First-principles data

Crystal & Symmetry & System & Functional & Remark & Result \\
\hline
amorphous InGaZnO4 of low density (5.24 g/cm³) & - & O atom (bonded to 1 In and 2 Ga; 3.47 Å from the defect) at an O vacancy holding one H (charge -1; as H on metal; the missing O was bonded to 2 In and 1 Zn; nearest metals In at 1.6 Å, In at 1.8 Å, Zn at 2.2 Å, Zn at 2.6 Å and In at 3.4 Å) & LAK on r²SCAN geometries & such values missed their lab check; a learned potential made the glass; metals trap two of the electrons, and in HSE06 such forms are almost never as stable as charge +1 & ¹⁷O C_Q 4.20 MHz \\
reaction Ru(acac)2(CO)* → Ru(acac)2* + CO* on Ru(10-15) & - & acac: acetylacetonate & harmonic transition-state theory on r²SCAN+rVV10//rev-vdW-DF2 & the same calculation in rev-vdW-DF2 missed its lab check on barriers & 200 °C forward rate constant, log10(k/s⁻¹) 12.6; 300 °C forward rate constant, log10(k/s⁻¹) 12.6; 400 °C forward rate constant, log10(k/s⁻¹) 12.6; log10 of the reverse rate coefficient in s⁻¹ per surface site at 300 °C, for unit coverages of the reacting species 9.1 \\
the gas-phase dissociation AcOEt → OEt + CH3CO & - & parent molecule: ethyl acetate & B2GP-PLYP-D3(BJ)//ωB97X-D3(BJ) & not checked against measurements; a structure keeps a stray imaginary mode & BDE(0 K) 4.15 eV \\
gas-phase dissociative ionization e⁻ + Al(NMe2)3 → Al(NMe2)2 + NMe2⁺ + 2 e⁻ & - & - & r²SCAN-D4//ωB97X-D3(BJ) & not checked against measurements; a ground state's spin is unsure; the ion is taken intact, though it has a lower isomer & thermodynamic energy threshold E$_{thr}$ at 0 K 12.24 eV \\
MoO$_2$* → MoO* + O* on the Mo/Si-terminated (110) surface of tetragonal MoSi$_2$ & - & - & RPBE//rev-vdW-DF2 & - & E$_{TS}$ − E$_{IS}$, with the adsorbed reactant as initial state 1.43 eV \\
gas-phase dissociative electron attachment e⁻ + Ga(SiMe3)Cl2 → GaCl2 + SiMe3⁻ & - & - & r²SCAN-D4//ωB97X-D3(BJ) & not checked against measurements & thermodynamic energy threshold E$_{thr}$ at 0 K 2.28 eV \\
gaseous IrCp(thf)⁻ & - & quartet, in loosely held pieces, anion of: (cyclopentadienyl)(tetrahydrofuran)iridium & r²SCAN-D4//ωB97X-D3(BJ) & a ground state's spin is unsure & ΔE$_{elec}$ (doublet − quartet) 0.05 eV \\
unsupported 6-cation-layer HfO$_2$ (100) slab cleaved from the centrosymmetric orthorhombic Pbcn phase & - & Miller indices referred to a 4.9 × 5.7 × 5.2 Å cell, under -1.5% biaxial strain, clean surfaces & HSE06 on r²SCAN+rVV10 geometries & not checked against measurements; the k-mesh can miss a band edge & IP (average of both sides) 8.35 eV; mean of the top- and bottom-surface EAs 2.95 eV; theoretical bandgap (counting any surface states) 5.39 eV \\
wurtzite GaN & P63mc & vacancy of N, in its lowest form at each charge & r2SCAN & not checked against measurements & defect relaxation volume for q = 0 -1.6 Å³; slope of the defect formation energy versus biaxial strain in the (001) plane (tensile positive) for charge state 0 55 meV/%; strain sensitivity of the defect formation energy under [100] uniaxial tensile stress, signed minimum over orientations (q = 0) -4 meV/%; maximum ∂E$_{form}$/∂ε over orientations, uniaxial tension along [100] with lateral relaxation, charge state 0 63 meV/% \\
tetragonal (P42/nmc) HfO2 with Ce on 6.25% of the cation sites & - & clamped to the polar phase's (001) plane at 0% biaxial strain, in its own lowest orientation, one quasi-random Hf30Ce2O64 cell & LDA & the same calculation in r2SCAN+rVV10 missed its lab check; functionals disagree widely & average low-frequency dielectric constant at constant strain 63.3; strain-clamped static relative permittivity normal to the film, fourfold axis perpendicular to the film normal 84.0; smallest principal value of ε$_r$^S (static) 19.3; intermediate principal value of the clamped static dielectric tensor 83.2; largest principal static dielectric constant at fixed strain 87.5 \\
amorphous Al$_2$O$_3$ surface of 7.2 OH/nm² carrying the O-WCl$_4$* product of the WCl$_5$ step O-H* + WCl$_5$ → O-WCl$_4$* + HCl & - & H2 adsorbed, A = 1.11 nm², P = 10 Pa & transition-state theory on ωB97M-V//r²SCAN+rVV10 & not checked against measurements; one patch of a glass that a learned potential made; the precursor's own reaction is doubtful; the slab has a lower form & log10 of the equilibrium fractional coverage by the intact molecule at 250 °C, ignoring reactions -9.2 \\
180° domain boundary on (11-20) in wurtzite InN & - & armchair inversion domain boundary, +2% biaxial strain perpendicular to the c axis & r²SCAN+rVV10 & one structure has almost no gap & d$_{mean}$(In) inside a domain 2.176 Å; d$_{mean}$(In) at the domain wall 2.174 Å; mean bond length of In at the moving wall's transition state 2.191 Å \\